gallium nitride, Li_Ga-Zn_Ga pair, total magnetic moment 1 μB for q = -2 and 0 μB for q = -3
functional: DD-r2SCAN
remark: the pair isn't bound at some charges; such barriers missed their lab check, and real ones can be far lower
classical e⁻ capture barrier (CCD curve crossing, q_initial = -2): 0.13 eV
electron capture barrier from Marcus theory (initial charge state -2): 0.16 eV
Marcus hole-capture barrier, q = -3: 0.89 eV

4H-SiC(000-1), with one H on each top C atom, after adsorbing 3.1 HCl per nm², 0.98 nm² cell
functional: r2SCAN+rVV10
remark: a rebuilt layer, which a real surface needn't reach; from a provisional projection; on the hexagonally stacked one of this polytype's two terraces
bond-averaged ICOHP before surface treatment for the retained back bonds to carbon of a raised surface silicon atom binding 3 added Cl: -7.27 eV
ICOHP_avg of retained Si–C back bonds following the modification step (lifted surface Si coordinated by 3 introduced Cl): -7.40 eV